Computed values

Within HSE06, strontium metaborate [Cccm] (keeping the CaB2O4 lattice) is found to have a calculated smallest direct gap of 7.633 eV and a median optical excitation energy of 16.32 eV.
Ni5Pd [P4/mmm] (NSP calculation) was studied in PBEsol, where its cell volume per atom equals 11.1 A^3/atom.
Within PBEsol+DMFT, NaNbS2 [P-6m2] is found to have a largest local d moment surviving at long times in the paramagnet of 0.000 μB and a largest instantaneous d-shell magnetic moment of 1.657 μB.
Within r2SCAN-L, In3Al3As4P2 [Cm] (remark: doubtful: it includes the strain energy of another functional's geometry) is found to have a formation enthalpy of -0.47 eV/atom.
Within rev-vdW-DF2, Mg2Sn3ZnO6 [Pm] is found to have a formation enthalpy of -1.77 eV/atom.
Cd2Be3Se5 [I-4m2] was studied in PBEsol, where its formation enthalpy equals -0.64 eV/atom.
CAtN [R3m] was studied in HSE06+D3 (remark: doubtful), where its conduction-band effective mass equals 0.87 m₀.
AlGaSSe2 [Imm2] was studied in SG4, where its cell volume per atom equals 26.9 A^3/atom.
Within PBEsol+SOC, CrAg3 [I4/mmm] is found to have a density of states within about 0.4 eV of the Fermi energy of 0.330 states/eV per atom, a maximum site-projected spin moment of 3.788 μB and a maximum on-site orbital magnetic moment (absolute value) of 0.030 μB.
Within N12, HfZr6In [Cmmm] (ordered P4/mmm structure) is found to have a density of states within about 0.4 eV of the Fermi energy of 1.251 states/eV per atom.
LiLa2FeO6 [R-3] (+0.75% uniaxial strain along [0001]) was studied in HISS (remark: not the ground state), where its orientationally averaged effective hole mass (harmonic average) equals 1.492 m₀ and its maximum site-projected spin moment equals 2.822 μB.
Within EAM (force field), Ti3Mo4 [I4/mmm] (external pressure of 2.5 GPa) is found to have a cell volume per atom of 16.1 A^3/atom.
Within mTASK, cadmium tin diphosphide [P-4m2] is found to have an orientationally averaged effective hole mass (harmonic average) of 0.201 m₀ and a median optical excitation energy of 5.033 eV.
AgAlGeO4 [I-4] ((001)-plane biaxial strain: +2.4%, cell clamped out of plane) was studied in PBEsol, where its conduction-band effective mass equals 0.52 m₀.
Within TPSS, tin ditelluride [P6_3mc] is found to have a density of states within about 0.2 eV of the Fermi energy of 0.453 states/eV per atom.
Within PBEsol+D3(BJ), Ag2GeSiTe4 [Fmm2] is found to have a density of states within about 0.2 eV of the Fermi energy of 0.058 states/eV per atom.